Calculations on SrCaNI (space group R3m) with PET-MAD-S 1.6 (machine-learned potential) yield a shear modulus (Hill average) of 31.47 GPa, a Young's modulus (Hill average) of 77.68 GPa, an elastic constant C11 of 98.15 GPa, an elastic constant C12 of 33.05 GPa, an elastic constant C13 of 20.69 GPa and an elastic constant C33 of 94.32 GPa.

Calculations on monoclinic Br3ClCsInRb2 (space group Pm, monoclinic) with PBEsol yield a mean electron effective mass of 0.64 m_e.

With DD-PBE0+SOC, we obtain for Be2Zn3Se3Te2 (space group R3m) a calculated band gap of 1.44 eV.

Calculations on trigonal ordered In0.5Al1.5BP3 (space group P3m1, trigonal) with r²SCAN+D4 yield a formation energy of -0.29 eV/atom.

With PBEsol, we obtain for tetragonal FePdPtTa (space group I-4m2, tetragonal) (+2% equibiaxial strain in (001), other strain components zero) a net magnetic moment of 0.47 μB/atom.

Calculations on tetragonal CdF4Sr (space group I41/a, tetragonal) with PBEsol yield a lowest optical phonon at the zone centre (negative if imaginary) of 74.62 cm⁻¹, a mean electronic relative permittivity of 2.549, a long-wavelength refractive index (mean over directions) of 1.597 and a birefringence (extraordinary less ordinary index) of 0.002.

Calculations on tetragonal CoMnSe2 (space group P-4m2, tetragonal) with SCAN+rVV10 (remark: doubtful) yield a volume of 22.3 Å³/atom.

With PET-OMat-S (machine-learned potential), we obtain for tetragonal Be2Cd3Te5 (space group I-4m2, tetragonal) a volume of 30.4 Å³/atom.

With r2SCAN, we obtain for YSc2InN (space group P4/mmm) a lattice constant a of 4.503 Å, a lattice constant c of 4.750 Å, a density of 5.305 g/cm³, a mean distance to the nearest neighbour of 2.463 Å and a mean distance from N to its 6 nearest neighbours of 2.293 Å.

Calculations on tetragonal AsLaTa (space group P4/nmm, tetragonal) with optB88-vdW yield a calculated band gap of 0.00 eV.

With PBEsol, we obtain for hexagonal Bi2CaPt (space group P-6m2, hexagonal) a volume of 27.9 Å³/atom.

Calculations on SnGeSTe (space group Pm) with PBEsol yield a shear modulus (Hill average) of 18.14 GPa, a Young's modulus (Hill average) of 46.81 GPa, a Poisson's ratio (Hill average) of 0.290, a longitudinal speed of sound in a polycrystal of 3.374 km/s, a transverse speed of sound in a polycrystal of 1.835 km/s and an elastic Debye temperature of 203.0 K.